First-principles data

| Crystal | Theory | Remark | Adatom binding energy relative to the free atom (negative = bound) [eV] |
|---|---|---|---|
| single Sn atom adsorbed on Os(0001) | r2SCAN+rVV10 | this method missed its lab check on metal adatoms | -4.803 |
| a single Mn adatom on Mo(110) under 3% of biaxial compression | RPBE | the same calculation in r2SCAN+rVV10 missed its lab check on metal adatoms | -2.867 |
| single Mg adatom on clean InP(110) | PBEsol | the same calculation in r2SCAN+rVV10 missed its lab check on metal adatoms; the adatom is metastable, as it's lower once it enters or rearranges the surface | -1.682 |
| single Bi adatom on clean GaN(10-10) | PBEsol | the same calculation in r2SCAN+rVV10 missed its lab check on metal adatoms | -2.208 |
| single Ag adatom on 1.5%-biaxially-tensile-strained graphene | rev-vdW-DF2 | the same calculation in r2SCAN+rVV10 missed its lab check on metal adatoms | -0.182 |
| isolated Co atom on a WS2 monolayer under 1.5% in-plane biaxial tensile strain | HSE06+D3(BJ)//r2SCAN+rVV10 | the same calculation in r2SCAN+rVV10 missed its lab check on metal adatoms | -1.275 |
| a single Sb adatom on Ru(0001), with a full layer of H in fcc hollows | r2SCAN+rVV10 | not checked against measurements | -3.372 |
| single Zn atom adsorbed on Ir(111) | PBEsol | the same calculation in r2SCAN+rVV10 missed its lab check on metal adatoms | -1.942 |
| a single S adatom on Al(110) | r2SCAN+rVV10 | not checked against measurements | -5.112 |
| single Zr atom adsorbed on Rh(100) | RPBE | the same calculation in r2SCAN+rVV10 missed its lab check on metal adatoms | -7.357 |
| single C atom adsorbed on Fe(100) | r2SCAN+rVV10 | not checked against measurements | -7.802 |
| lone phosphorus adatom on otherwise adsorbate-free β-Mo2N(001) | RPBE | not checked against measurements | -5.140 |